Computed values

amorphous InGaZnO4 of low density (4.75 g/cm³), In atom (neighbours O at 2.05, 2.07, 2.09 and 2.10 Å; nearest metal Ga at 3.17 Å; 4.37 Å from the defect) at an O vacancy (charge +1; the missing O was bonded to 1 In and 2 Ga; nearest metals In at 1.7 Å, Ga at 1.8 Å, Ga at 2.3 Å, Ga at 3.2 Å and Ga at 3.6 Å) by r2SCAN (remark: not checked against measurements; a learned potential made the glass; this method's Ga and In couplings were 30 to 70% too small in two measured radicals; the isotropic part lacks core polarization; this form is never the stable one in HSE06) → A_iso(¹¹⁵In) 72.8 MHz, ¹¹⁵In hyperfine coupling tensor principal component (smallest in magnitude) 70.7 MHz, ¹¹⁵In hyperfine interaction along the principal axis of second-strongest coupling 70.8 MHz, A_max(¹¹⁵In) (hyperfine principal value of largest magnitude) 77.0 MHz
amorphous SiO2 with 4.1 OH per nm², O atom (in Cl4HOSi2; bonded to H and Si; donating an H bond to O) of the adsorbed product of the step O-Si(SiCl3)Cl2* + H2O → O-Si(SiCl3)Cl(OH)* + HCl (earlier: Si2Cl6 binds at O-H and loses Cl as HCl; SiCl3 = trichlorosilyl), coverage 0.69 per nm² by PBEsol ΔSCF on r²SCAN+rVV10 geometries (remark: its lab check passed, but had no case like this; one small patch, and a learned potential made the glass; the surface is metastable, as it has a lower form; the product may have lower forms) → O 1s core ionization energy (relative to the vacuum level of the surface with no adsorbate, calibrated using one experimental peak) 538.05 eV, oxygen 1s core-electron binding energy shift (ΔCEBE) from the same level in the substrate -0.11 eV